First-principles data

| formula | space group | functional | shear modulus [GPa] | Young modulus [GPa] | Poisson ratio (ν) | ρ_calc [g/cm³] | bulk modulus B [GPa] | elastic anisotropy index Aᵁ |
|---|---|---|---|---|---|---|---|---|
| CuRhS2 | R3m | r2SCAN | 47.4 | 126 | 0.33 | 5.92 | 118 | 0.15 |
| BaPd8As4 | I4/m | r2SCAN | 26.4 | 73.4 | 0.39 | 8.80 | 113 | 0.47 |